Simulation summary

TlGe3SbTe5 in R3m, no. 160 / HSE / calculated VBM–CBM gap: 0.57 eV
hexagonal perovskite barium nickelate / r2SCAN+U / surface oxygen vacancy formation energy: 1.45 eV
AgAl3As2Te2 in C2, no. 5 / r2SCAN+rVV10 / formation energy from the elements: -0.42 eV atom⁻¹
Hf3SiC in Cmcm, no. 63, dilute In impurity / r²SCAN / solution enthalpy ΔH_sol of indium: 0.31 eV / ΔH_sol(In) at saturation: 1.04 eV / relaxation volume of the In solute: 8.3 Å3
MgBeSi2P4 in I-42m, no. 121 / r2SCAN+rVV10 / total magnetic moment per atom: 0.00 μB/atom
(110)-oriented Tl2PbSb surface in Pbcm, no. 57 / r2SCAN+rVV10 / specific surface energy: 0.42 J/m^2
GaAl2P3 in Cc, no. 9 / HSE / calculated direct band gap: 2.61 eV / calculated band gap including spin-orbit coupling: 2.24 eV
Mg2CoV2O8 in Cmce, no. 64, neutral missing O atom (Va(O)), at the O-rich extreme / r2SCAN+U / defect formation energy: 4.96 eV
2H-tin(IV) sulfide in P-3m1, no. 164 / vdW-DF-cx / calculated direct band gap: 1.76 eV [experiment: smallest direct gap = 2.88 eV (CdI2 type (C6), direct transition, optical absorption)]
Cu12As4S13 tennantite / r2SCAN+rVV10 (remark: the magnetic order is undecided) / maximum local magnetic moment: 0.13 μ_B / magnetisation μ0M: 0.04 T / magnitude of the spin polarisation of the Fermi-level density of states: 51 % / min(E_non-FM) − EFM: 3.3 meV per magnetic atom
CuMg30AlO32 in P4/mmm, no. 123 / HSE / D_calc: 3.73 g cm⁻³ / formation energy ΔEcp relative to the most competing phases: 22 meV per atom
Tm2N in R-3m / r²SCAN / D_calc: 10.07 g cm⁻³ / formation energy ΔEcp relative to the most competing phases: 106 meV per atom / density of states at the Fermi energy: 0.45 per eV per atom
Y16Hf4N21 in P1, no. 1, NSP calculation / r²SCAN / cell volume per atom: 14.1 Å³ per atom
Li2MgSiSe4 in Pmn21, no. 31 / r2SCAN+rVV10 / bulk modulus B: 38 GPa
Sr24Ge7O36(CO4) in I-4m2, no. 119 / r2SCANh / total magnetic moment per atom: 0.00 μB/atom
ErNbN2 in R-3m / r²SCAN (remark: 4f moments left out) / total magnetic moment per atom: 0.00 μB/atom